{"formula": "(110)-oriented Pd5Sn2 surface", "sg": "Ibam, no. 72", "case": "11.5 Å film", "xc": "r²SCAN+D3(BJ)-ATM", "E_vac − E_F [eV]": 4.7}
{"formula": "ordered ZrSe0.5Te1.5", "case": "Nb-for-Zr substitution (next to 6 Te) in a sheet, 1 in 12", "xc": "hybrid DFT (HSE06)", "E_vac − E_F [eV]": 4.9}
{"formula": "(001)-oriented Co6IrNi5 surface", "sg": "Immm, no. 71", "case": "15.7 Å film", "xc": "DFT (r2SCAN)", "E_vac − E_F [eV]": 4.5}
{"formula": "(001)-oriented AsSc2 surface", "sg": "P4/nmm, no. 129", "case": "7.4 Å film", "xc": "DFT (r2SCAN)", "E_vac − E_F [eV]": 2.4}
{"formula": "Ag8Au", "case": "slab model of the (110) surface, about 12 Å thick ({100} on the underlying cubic axes)", "xc": "DFT (PBEsol)", "E_vac − E_F [eV]": 4.4}
{"formula": "MoPt3Pd3", "sg": "P63/m", "case": "(0001) surface, 11.2 Å film", "xc": "vdW-DF-cx", "E_vac − E_F [eV]": 5.4}
{"formula": "(100)-oriented AgNiO2 surface", "sg": "C2/m, no. 12", "case": "5.2 Å film", "xc": "DFT (PBEsol)", "E_vac − E_F [eV]": 5.3}
{"formula": "Mg4RhAu2Ag", "sg": "R-3m", "case": "(11-20) surface, 11.3 Å film", "xc": "optPBE-vdW", "E_vac − E_F [eV]": 4.3}
{"formula": "Mn2Ge", "sg": "I4/mmm", "case": "(001) surface, 18.4 Å film", "xc": "DFT (PBEsol)", "E_vac − E_F [eV]": 4.3}
{"formula": "(110)-oriented BaPdSr3 surface", "sg": "Cmc2_1, no. 36", "case": "7.4 Å film", "xc": "WC", "E_vac − E_F [eV]": 1.0}
{"formula": "(10-10)-oriented Rh2RuZr3 surface", "sg": "P-3m1, no. 164", "case": "15.9 Å film", "xc": "DFT (r2SCAN)", "E_vac − E_F [eV]": 3.7}
{"formula": "(100)-oriented Hf2Ni2Sn surface", "sg": "P4_2/mnm, no. 136", "case": "10.5 Å film", "xc": "DFT (r2SCAN)", "E_vac − E_F [eV]": 3.8}